DFT results

According to r²SCAN, the Pd 3d photoelectron line of β-PdCu (reference: palladium, in space group 225) has a XPS binding energy referenced to E$_F$ of 335.36 eV, a core-level shift of 0.28 eV, an initial-state core-level shift of -0.29 eV and a screening correction to the initial-state core-level shift of 0.57 eV.
At the HSE06+SOC level, BaSi$_2$P$_2$ in P4$_2$mc shows a ratio of electrical conductivity to relaxation time at 900 K without doping of 0.0019 ×10¹⁸ per Ω m s.